First-principles data

[r2SCAN] fluorite calcium difluoride, H_i defect: net atomic charge of H from Bader analysis, defect charge state +1 = 0.71 e, net atomic charge of H from Bader analysis, defect charge state -1 = -0.69 e
[r2SCAN] YAl3N4 (space group Cm), H on N's site, an ordered alloy, on the 2a site with 2 Al + 2 Y neighbours at a mean 1.99 Å: net atomic charge of H from Bader analysis, defect charge state +2 = -0.79 e, net atomic charge of H from Bader analysis, defect charge state +1 = -0.83 e, net atomic charge of H from Bader analysis, defect charge state 0 = -0.82 e
[r2SCAN] β-trisilicon tetranitride (space group P63/m), H_i defect: net atomic charge of H from Bader analysis, defect charge state +1 = 0.45 e, net atomic charge of H from Bader analysis, defect charge state -1 = -0.80 e
[r2SCAN] Zn2SnO4 (space group P4122), H on O's site, on the 8d site with 3 Zn + 1 Sn neighbours at a mean 2.04 Å: net atomic charge of H from Bader analysis, defect charge state +1 = -0.49 e
[r2SCAN] wurtzite aluminium nitride (space group P63mc), H_N defect (remark: may be far off, from a poor partition): net atomic charge of H from Bader analysis, defect charge state +2 = -0.88 e, net atomic charge of H from Bader analysis, defect charge state 0 = -0.99 e, net atomic charge of H from Bader analysis, defect charge state -1 = -1.03 e
[r²SCAN+rVV10] cristobalite-like germanium(IV) selenide (space group I-42d), H_Se defect: net atomic charge of H from Bader analysis, defect charge state +1 = -0.26 e, net atomic charge of H from Bader analysis, defect charge state 0 = -0.21 e, net atomic charge of H from Bader analysis, defect charge state -1 = -0.25 e
[r²SCAN+rVV10] orthorhombic antimony(III) selenide, H_Se defect, Wyckoff 4c, CN = 3 (Sb), d_avg = 2.87 Å: net atomic charge of H from Bader analysis, defect charge state +1 = -0.34 e, net atomic charge of H from Bader analysis, defect charge state -1 = -0.35 e